Simulation summary

Calculations on Hf in contact with a-Al2O3 with r2SCAN with HSE06 band edges (remark: a learned potential made the glass; doubtful) yield a p-type SBH of 4.826 eV.

With r2SCAN with HSE06 band edges, we obtain for CdNb on amorphous ZrO2 (remark: a learned potential made the glass; doubtful) a p-type SBH of 4.043 eV.

Calculations on the ML BiOBr/ZrSiTe interface with r2SCAN+rVV10 with HSE06 band edges (remark: this method failed a lab check: a barrier's change between two contacts, against spectra) yield a p-type SBH of 3.06 eV.

Calculations on Ti3Ag in contact with a-HfO2 with r2SCAN with HSE06 band edges (remark: a learned potential made the glass; doubtful) yield a p-type SBH of 4.284 eV.

Calculations on crystalline W3TiN4 on amorphous ZrO2 with 4.5 O/nm² between them with r2SCAN with HSE06 band edges (remark: a learned potential made the glass; doubtful) yield a p-type SBH of 3.41 eV.

Calculations on amorphous Dy2Hf2O7 on GaN with r2SCAN with hybrid band edges (remark: a learned potential made the glass; 4f levels left out) yield a hole barrier height of 1.132 eV.

With r2SCAN with HSE06 band edges, we obtain for crystalline Lu in contact with a-Al2O3 (remark: a learned potential made the glass; doubtful) a p-type SBH of 5.05 eV.

Calculations on crystalline Pt3Al on amorphous HfO2 with 2 O/nm² between them with r2SCAN with HSE06 band edges (remark: a learned potential made the glass; doubtful) yield a p-type SBH of 2.727 eV.